HSE03 gives a sheet of ZrSSe (remark: doubtful) an electron affinity of 5.05 eV.

HSE06@PBE gives BaSrZr2O6 (P4/mmm) a calculated band gap of 5.17 eV.